Calculated properties

Calculations on beta-GaS [P63/mmc] with r²SCAN+rVV10 yield a computed smallest direct gap of 2.24 eV. In the lab, it shows a smallest direct gap of 2.8 eV (298 K, approximate one-photon absorption edge).